Q: What does r²SCAN+D3(BJ) give for SrO4Cl2 [Ccce, orthorhombic] (remark: doubtful)?
A: The directionally averaged hole effective mass (harmonic mean) is 2.497 mₑ.

Task: estimate the GGA-PBEsol result for a neutral V_Ni center (8-fold site) in LaNi4Au [P-6m2, hexagonal] (vs. pure elements, 36 atoms/cell).
Answer: E_f 1.34 eV

Task: estimate the MACE-MPA-0 (machine-learned potential) result for IrBiO4 [P21/c, monoclinic].
Answer: lowest Γ-point phonon frequency excluding acoustic modes (imaginary reported as negative) 41.86 cm-1

Q: What does GGA-PBEsol give for a neutral Cs vacancy in CsGaBr4 [Pnma] (24-atom cell)?
A: The average outward breathing displacement of the defect's nearest neighbours is -0.017 Å and the largest displacement of a host atom is 1.205 Å.